Calculated properties

* Si dangling bond with three C back-bonds and added CH<sub>3</sub> near the SiO<sub>2</sub> interface on the polar faces of 4H-SiC, 0.8 Å into the 4H-SiC from interface 1, the Si face, (0001), of 4H-SiC against SiO2: DFT-r2SCAN (remark: one site in one model; the site was built around H, so may be tight; a lower structure may be missing; its depth differs with its charge; not checked against measurements) passivation reaction energy (negative if exothermic) exchanging atoms with graphite and H2 molecules (Fermi level at mid-gap of 4H-SiC) -0.47 eV, passivation reaction energy (negative if exothermic) from CH<sub>4</sub>, releasing 1/2 H<sub>2</sub>, Fermi level at mid-gap of 4H-SiC 0.77 eV
* an N dangling bond (backed by two Si) with added CH3 near the interface of nitrided SiO2 on Si(001), 2.0 Å into the amorphous SiO2 from interface 2: DFT-r2SCAN (remark: one site in one model; the site was built around H, so may be tight; a lower structure may be missing; not checked against measurements) passivation reaction energy (negative if exothermic) exchanging atoms with graphite and H2 molecules (Fermi level at mid-gap of Si) -0.56 eV, defect passivation energy with CH<sub>4</sub> as the reactant and 1/2 H<sub>2</sub> as the byproduct (Fermi energy at the center of the silicon bandgap, negative if exothermic) 0.68 eV